Simulation summary

According to SevenNet-0+D3(BJ) (machine-learned potential), monoclinic HfO4Pt (space group C2/m) (remark: without LO-TO splitting) has a highest zone-center phonon of 558 cm⁻¹.

According to PET-OMat-S (machine-learned potential), tetragonal Al2MgPd5 (space group I4/mmm) (remark: without LO-TO splitting) has a highest zone-center phonon of 329 cm⁻¹.

According to EAM (force field), rhombohedral CoFe2Ni2Pd3 (space group R3m) (remark: without LO-TO splitting) has a highest zone-center phonon of 281 cm⁻¹.

According to PBEsol+D3, ZnCdSi2As4 (space group I-4) (remark: without LO-TO splitting) has a highest zone-center phonon of 405 cm⁻¹.

At the DFT-PBEsol level, rhombohedral ordered AlP0.125As0.625Sb0.25 (space group R3m) (remark: without LO-TO splitting) shows a highest zone-center phonon of 428 cm⁻¹.

At the EAM (force field) level, Co5AlCu (space group I4mm) (remark: doubtful: it relaxed to a cell whose proportions differ from the given one's by over 8%; without LO-TO splitting) shows a highest zone-center phonon of 304 cm⁻¹.

At the DFT-PBEsol level, trigonal ordered Ba0.5Ca0.5AgAs (space group P-3m1) (remark: without LO-TO splitting) shows a highest zone-center phonon of 197 cm⁻¹.

At the MACE-MPA-0 (machine-learned potential) level, tetragonal MgPt4Sc5 (space group P4/mmm) (remark: without LO-TO splitting) shows a highest zone-center phonon of 249 cm⁻¹.

According to PET-OMat-S (machine-learned potential), trigonal Ge2Pd2Ru5Si2 (space group P3m1) (remark: without LO-TO splitting) has a highest zone-center phonon of 338 cm⁻¹.

According to MACE-MPA-0 (machine-learned potential), tetragonal GeIr2PY (space group I4mm) (remark: without LO-TO splitting) has a highest zone-center phonon of 361 cm⁻¹.

According to rev-vdW-DF2, trigonal At2Sr (space group P-3m1) (remark: without LO-TO splitting) has a highest zone-center phonon of 129 cm⁻¹.

According to DFT-PBEsol, tetragonal ordered In0.8Ga0.2P0.8As0.2 (space group I-4m2) (remark: without LO-TO splitting) has a highest zone-center phonon of 333 cm⁻¹.